Calculated properties

1. LaBiAl2O6 in Imm2, orthorhombic, +1.5% uniaxial strain along [100]: HSE06 minimum optical phonon frequency ω_min at the Γ point (imaginary modes negative) 38.36 1/cm
2. InAg4Sn in C2/m, monoclinic, on the lattice of AuAg4Sn: PET-OMat-S (machine-learned potential) (remark: without LO-TO splitting) highest Γ-point phonon frequency 189 1/cm
3. Sc6Pt4AlGa in C2/m, monoclinic: HSE06 mean atomic volume 19 Å³ per atom
4. TiCu2Sn in I4/mmm, tetragonal, on the lattice of TiPd2Sn: HSE06 electronic DOS in a window of about ±0.2 eV centered on the Fermi energy 0.536 states/eV per atom, mean Fermi velocity ⟨v_F⟩ 4.472 10⁵ m/s